Computed values

Formula, Case, Method, Remark, Cross-section at the top of the only O K-edge NEXAFS peak [Mb]
amorphous InGaZnO4, "mean spectrum of 8 random O atoms, defect-free, quenched sample 7, 1 eV broadening, energy scale calibrated to ZnO's measured peak", LAK with a full core hole on r2SCAN geometries, not checked against measurements; a learned potential made the glass, 0.88